Computed values

Sn2SSe [R-3m] by DFT-LDA → ΔHf -0.43 eV/atom
CoCaCr4O8 [F-43m] by r²SCAN (remark: not the ground state) → ΔHf -2.37 eV/atom
Cd2Zn2Se3Te [Pm] by GGA-PBEsol → ΔHf -0.54 eV/atom
HgBe7S6Te2 [P3m1] by GGA-PBEsol → ΔHf -0.67 eV/atom
Fe2Co3Ni3 [R-3m] by GGA-PBEsol (remark: doubtful: it includes the strain energy of another functional's geometry) → ΔHf 0.10 eV/atom
AlBNSb [P3m1] by r²SCAN (remark: doubtful: it includes the strain energy of another functional's geometry) → ΔHf 0.21 eV/atom
W2AuAl5 [P4/mmm] by PET-OMAD-S (machine-learned potential) → ΔHf -0.07 eV/atom
Fe3Co2Pd [Cmmm] by rSCAN (remark: doubtful: it includes the strain energy of another functional's geometry) → ΔHf -0.09 eV/atom
hafnium oxide (HfO2) [P42/nmc] by GGA-PBE (remark: doubtful: it includes the strain energy of another functional's geometry) → ΔHf -3.57 eV/atom [experiment: HfO2 (monoclinic, P21/c): formation enthalpy -1144.7 kJ/mol, or -3.9547 eV/atom (298 K)]
InVNAs [P3m1] by DFT-LDA (remark: doubtful) → ΔHf -0.30 eV/atom
Cs2CuAsBr6 [Fm-3m] by SevenNet-0 (machine-learned potential) → ΔHf -1.07 eV/atom
HfGe3O8 [Cm] by r²SCAN (remark: doubtful: it includes the strain energy of another functional's geometry) → ΔHf -2.19 eV/atom